{"compound": "c-BN", "system": "Si_B-Si_B associate, charge +1, spin 1/2, about C2v symmetry", "method": "PBEsol on HSE06 geometries", "net spin on all the B atoms [electrons]": 0.29, "net spin on all the N atoms [electrons]": 0.33, "net spin on all the Si atoms [electrons]": 0.37}
{"compound": "4H-SiC", "space_group": "P63mc", "system": "B on C's site next to Be on Si's site, 4H polytype, charge 0, spin 1/2, on the hexagonal site of Si and the quasi-cubic site of C, about Cs symmetry", "method": "DD-PBE0 on HSE06 geometries", "remark": "this charge is never the stable one; probably depends on the cell's size", "net spin on all the B atoms [electrons]": 0.13, "net spin on all the Be atoms [electrons]": 0.01, "net spin on all the C atoms [electrons]": 0.77, "net spin on all the Si atoms [electrons]": 0.09}